Compound, Symmetry, Functional, Result, experiment
γ′-Cu3Al, -, GGA-PBE, length of lattice vector a 4.237 Å; b-axis length 5.208 Å; c-axis lattice parameter 4.522 Å; density 7.242 g/cc; average nearest-neighbour interatomic distance 2.596 Å; shortest interatomic distance d_min 2.594 Å, -
Al8C3N4, R-3m, GGA-PBEsol, length of lattice vector a 3.216 Å; c-axis lattice parameter 55.46 Å, "a = 3.211, c = 55.08 Å (X-ray diffraction)"
Ag6InSn, P4/mmm, GGA-PBEsol, length of lattice vector a 4.168 Å; c-axis lattice parameter 8.253 Å, -
Sn3Ge4Si3, R3m, GGA-PBEsol, length of lattice vector a 4.152 Å; c-axis lattice parameter 50.84 Å, -